First-principles data

Calculations on NaCl-type NpSb with MACE-MPA-0 (machine-learned potential) yield a polycrystalline longitudinal elastic wave velocity vl of 3.216 km/s, a vt (polycrystal) of 1.850 km/s and an elastic-constant Debye temperature TD of 196.3 K.